{"formula": "Ni substituting for Al at the Σ5 (310)[001] symmetric tilt grain boundary in CsCl-type RhAl", "case": "one solute atom per 0.84 nm²", "xc": "RPBE", "remark": "not checked against measurements", "Rice-Wang ΔW_sep per solute, most favorable free-surface site on either side of the fracture (< 0 embrittling) [eV]": 0.65}
{"formula": "bare NiSi(010), in the setting Pnma, whose b is the shortest axis", "case": "recoil ejection of Si from the surface, kick along the outward normal to the Si atom, which has 4 Si-Ni and 1 Si-Si bonds to the surface and lies 0.01 Å below the highest atom, 1.13 nm² cell at 0 K", "xc": "RPBE on r²SCAN geometries", "remark": "not checked against measurements", "E_removal (neutral Si to infinite separation, unrelaxed) [eV]": 5.37}
{"formula": "amorphous In-Ga-Zn oxide (In:Ga:Zn = 1:3:6)", "case": "O atom (neighbours Ga at 1.80 Å (which has 4 O), Zn at 1.92 Å (4 O), Zn at 1.94 Å (2 O); 3.05 Å from the defect) at an O vacancy holding one H (charge -1; as H on metal; the missing O was bonded to 1 Ga and 3 Zn; nearest metals Zn at 1.5 Å, Ga at 1.7 Å, Zn at 2.0 Å, Zn at 2.3 Å and Ga at 3.5 Å)", "xc": "HSE06 ΔSCF on r²SCAN geometries", "remark": "not checked against measurements; a learned potential made the glass; metals trap two of the electrons, and in HSE06 such forms are almost never as stable as charge +1; without the cell's charged background, about 0.2 eV higher per unit of positive charge", "E_B(O 1s) − ⟨E_B(O 1s, defect-free film)⟩ [eV]": -0.49}
{"formula": "initially clean Mo(100) with 5.1 N atoms added per nm²", "case": "recoil ejection of Mo from the surface, outward normal recoil of Mo (9 Mo-Mo, 2 Mo-N surface bonds, depth 0.44 Å below the top atom), cell area 0.79 nm², 0 K", "xc": "r²SCAN molecular dynamics", "remark": "not checked against measurements", "residual outward E_k of escaped Mo (est., E_recoil = 7.589 eV) [eV]": 0.08, "residual outward E_k of escaped Mo (est., E_recoil = 10.98 eV) [eV]": 3.58}
{"formula": "ordered Hf0.5Zr0.5O2", "sg": "Pc", "case": "Sc-vacancy pair (Sc_Hf–V_O), on the O sublattice with 2 Hf and 2 Zr neighbours, average bond length 2.19 Å, total magnetization 1 μB for q = 0 and 0 μB for q = -1, in a metastable structure at q = 0", "xc": "r²SCAN", "remark": "the host also self-traps holes; such values missed their lab check", "photoluminescence linewidth at 0 K for recombination of a valence-band hole with the defect in charge state -1 [eV]": 0.48}
{"formula": "reaction Ir(MeCp)(cod)* + O* → Ir(cod)* + cyclo[C(CH3)CH(O)CHCHCH]* on Ir(100)", "case": "cod: 1,5-cyclooctadiene", "xc": "r²SCAN+rVV10//rev-vdW-DF2", "remark": "the same calculation in rev-vdW-DF2 missed its lab check; the path may rise further; only an estimate, as no saddle converged; the top lies below the separated reactants or products", "activation barrier from reactants adsorbed at infinite separation [eV]": -0.17}
{"formula": "reaction HfH(cyclo[CCHCHCHCH])Cp(NH)* → HfH(cyclo[CCHCHCHCH])(Cp)* + NH* on Hf/N-terminated HfN(100)", "xc": "rev-vdW-DF2", "remark": "this method puts whole depositions too far uphill", "reaction energy for separately adsorbed reactants and products [eV]": 1.56}
{"formula": "sinoite (Si2N2O)", "case": "C-N pair (C_N–N_O), charge -1, spin 1/2, about C1 symmetry, nucleus: Si with 1 O at 1.63 Å, 2 N at 1.73 Å and 1 C at 1.79 Å, 1.79 Å from the atom with the most spin", "xc": "HSE", "integrated spin magnetization in the atom's Voronoi volume [electrons]": 0.020, "s-orbital spin population in the atom's PAW sphere [electrons]": -0.004, "p-orbital spin population in the atom's PAW sphere [electrons]": -0.004, "d-orbital spin population in the atom's PAW sphere [electrons]": 0.010}
{"formula": "amorphous ternary oxide containing indium and zinc in a mole ratio of 5 to 1", "case": "O vacancy with one H 3.6 Å away (charge 0; as H on metal; the missing O was bonded to 4 In; the metals nearest to the vacant site are In at 2.0 Å, In at 2.2 Å, In at 2.4 Å, In at 2.5 Å and In at 3.5 Å)", "xc": "HSE", "remark": "not checked against measurements; a learned potential made the glass; it may ionize in a larger cell", "E_q − ½(E_(q−1) + E_(q+1)) (> 0: charge state q never stable) [eV]": 1.45}
{"formula": "ZnO:Ca (25 cat%), layered hexagonal structure with the layers fixed flat", "case": "epitaxial constraint: wurtzite-phase (0001), biaxial strain +1%, single quasirandom configuration, Zn36Ca12O48", "xc": "HSE06 on r²SCAN+rVV10 geometries", "remark": "not checked against measurements", "highest occupied eigenvalue with the wurtzite film's set to zero (anion alignment) [eV]": -0.01, "anion-aligned CBM shift from the wurtzite film [eV]": 0.30}
{"formula": "Si-N bond breaking by H2O (H2SO4-assisted, aqueous, Si3N4 cluster model SiF3-NHSiH3)", "case": "reactants plus 3 explicit H2O, preformed etchant complex conc. 1 M, associative mechanism", "xc": "ωB97M-V/SMD//B3LYP-D4", "remark": "this method missed its lab check; no saddle was found, so a constrained structure stands in for it; in ωB97M-V/SMD it lies below a neighboring minimum, so is no barrier from that side", "relative Gibbs energy of TS1 (Si-O bond forming and H transfer, 25 °C, separated reactants taken as zero) [kJ mol⁻¹]": 30.5}
{"formula": "polar orthorhombic (Pca21) HfO2 with Sr on 3.12% of the cation sites and Nb on 6.25% of the cation sites", "case": "no applied stress, Hf29Nb2SrO64 quasirandom supercell (one configuration), homogeneous reversal via polar-spacer layer interchange", "xc": "DFT-LDA", "remark": "not checked against measurements; another path to the same state is lower", "polarization switching barrier [meV per formula unit]": 121.2}
{"formula": "a-In–Ga–Zn–O with cation ratio In:Ga:Zn = 2:1:3", "case": "O atom (bonded to 3 In and 1 Zn; 2.86 Å from the defect) at an O vacancy holding two H (charge 0; as two H on metals; the missing O was bonded to 2 In and 2 Zn; nearest metals In at 2.2 Å, In at 2.2 Å, Zn at 2.4 Å, Zn at 3.1 Å and Zn at 3.1 Å)", "xc": "HSE06 on r²SCAN geometries", "remark": "such values missed their lab check; a learned potential made the glass", "NQCC C_Q for ¹⁷O [MHz]": 1.94}
{"formula": "α-Sb2Te3", "case": "Fe at an interstitial site (Fe_i)", "xc": "r²SCAN+rVV10 with HSE06 band edges", "remark": "a lower state may be missing; a further charge may be stable; this method missed its lab check", "lowest stable charge state [e]": 0.00}
{"formula": "the aqueous equilibrium [Co(C2O4)(H2O)4]⁺ ⇌ [Co(C2O4)(OH)(H2O)3] + H⁺", "case": "ligand, in any protonation state: oxalate", "xc": "LC-ωPBE-D3(BJ)/SMD//B3LYP-D4 with no outer waters and a literature proton hydration energy", "remark": "the same calculation in ωB97M-V/SMD missed its lab check; the method's mean absolute error on like measurements is 4.1 log units", "negative base-10 logarithm of the acid dissociation constant at 25 °C": 0.8}
{"formula": "clean a-Al2O3 slab", "case": "F atom (bonded to W; one of 4 alike) of intact adsorbed WF6, surface concentration Γ = 0.90 nm⁻²", "xc": "PBEsol ΔSCF on r²SCAN+rVV10 geometries", "remark": "not checked against measurements; one small patch, and a learned potential made the glass; partly dissociated, with a bond stretched by over 18%; at best metastable, as a reacted form is lower; less sure, as electrons probably drifted into a level that the hole pulls down", "F 1s binding energy shift relative to F bonded to W in gas-phase WF6 [eV]": -1.70}
{"formula": "a-In–Ga–Zn–O with cation ratio In:Ga:Zn = 2:3:1", "case": "Zn atom (bonded to 4 O; 3.51 Å from the defect) at an O vacancy holding one H (charge -1; as H on metal; the missing O was bonded to 1 In, 2 Ga and 1 Zn; nearest metals Ga at 1.6 Å, Ga at 1.8 Å, Zn at 2.5 Å, In at 2.8 Å and Ga at 3.3 Å)", "xc": "HSE06 on r²SCAN geometries", "remark": "such values missed their lab check; a learned potential made the glass; metals trap two of the electrons, and in HSE06 such forms are almost never as stable as charge +1", "⁶⁷Zn quadrupolar coupling constant C_Q [MHz]": -20.8}
{"formula": "4H-SiC", "case": "Mg-Ti pair (Mg_Si–Ti_Si), 4H polytype, charge 0, C1 symmetry, local vibrational mode: the 4th highest of 4, mostly of atoms other than the defect's Mg, in a phonon gap", "xc": "r²SCAN", "remark": "its lab check passed, but had no case like this; the ground state's spin is unsure", "Δω_harm (²⁴Mg → ²⁶Mg at the defect Mg) [cm^-1]": -0.6}
{"formula": "Ni(iPr-amd)2* → Ni(CH3CH(CH3)NC(CH3)NC(CH3)CH3)(iPr-amd)* + H* on Al/Ni-terminated NiAl(110) at a CH3CH(CH2)CH3 precoverage of 1.8 nm⁻²", "case": "1.64 nm² cell, iPr-amd: N,N'-diisopropylacetamidinate", "xc": "harmonic transition-state theory on optB88-vdW//rev-vdW-DF2", "remark": "the same calculation in rev-vdW-DF2 missed its lab check on clean surfaces' barriers; may be too fast, as any rise to the separated fragments isn't counted", "log₁₀ of the forward rate constant k_f (s⁻¹) at 200 °C": 2.4, "log₁₀ of the forward rate constant k_f (s⁻¹) at 300 °C": 4.5, "log₁₀ of the forward rate constant k_f (s⁻¹) at 400 °C": 5.9}
{"formula": "TaN", "sg": "P-62m", "case": "(10-10) surface, ε-phase structure, 18.0 Å slab, relaxed in the 1×1 cell, cut between atomic planes 1.50 Å apart, with Ta and N outermost on one side and Ta on the other, on the side cut with Ta and N outermost, for the Ta atom 1.46 Å below the outermost atom", "xc": "r²SCAN", "remark": "r2SCAN probably overstates the clean faces' magnetism; may depend on the slab's thickness", "z − z_bulk (z along the outward surface normal) [angstrom]": 0.04, "lateral atomic relaxation from the bulk-truncated position [angstrom]": 0.02, "Bader charge [e]": 2.05, "minimum Ta-N distance [angstrom]": 2.07, "local magnetic moment [Bohr magnetons]": 0.02}
{"formula": "amorphous Ga-Zn oxide (Ga:Zn = 1:1)", "case": "O atom (bonded to 2 Ga and 1 Zn at 1.84 to 1.97 Å), defect-free, quenched sample 7", "xc": "LAK on r²SCAN geometries", "remark": "such values missed their lab check; a learned potential made the glass", "NQCC C_Q for ¹⁷O [MHz]": 4.25}
{"formula": "the reaction PtF6(g) + 6 CH3CH2I(g) + 3 H2(g) → Pt(s) + 6 C2H4(g) + 6 HF(g) + 6 HI(g)", "xc": "rev-vdW-DF2", "remark": "this method missed its lab check, putting depositions too far uphill", "reaction energy (electronic) [eV]": -1.83, "Gibbs free energy of reaction at 200 °C and 1 bar partial pressure of each gas [eV]": -7.91, "Gibbs free energy of reaction at 300 °C and 1 bar partial pressure of each gas [eV]": -9.05, "Gibbs free energy of reaction at 400 °C and 1 bar partial pressure of each gas [eV]": -10.18}
{"formula": "gaseous Ta(OH)2", "case": "name: dihydroxotantalum", "xc": "G0W0@ωB97X-D3(BJ)//ωB97X-D3(BJ)", "remark": "not checked against measurements; a ground state's spin is unsure", "negative of the energy of occupied level 7 relative to vacuum, counted from the highest, degenerate levels grouped [eV]": 18.8, "negative of the energy of occupied level 8 relative to vacuum, counted from the highest, degenerate levels grouped [eV]": 30.3, "negative of the energy of occupied level 9 relative to vacuum, counted from the highest, degenerate levels grouped [eV]": 31.2}
{"formula": "beta-Ga2O3", "sg": "C2/m", "case": "C-Zr pair (C_O–Zr_Ga), charge -1, on the Ga site with 6 O at 1.94 to 2.08 Å and the O site with 4 Ga at 1.87 to 2.08 Å, atom: Ga with 1 C at 1.93 Å and 5 O at 1.93 to 2.46 Å, 1.9 Å from the defect", "xc": "HSE06 ΔSCF on r²SCAN geometries", "remark": "such values missed their lab check, which had only other elements", "Ga 2p core-level shift relative to the same site in the perfect crystal [eV]": -1.11, "Ga 2p BE shift referenced to the mean over Ga sites in the pristine host [eV]": -1.16}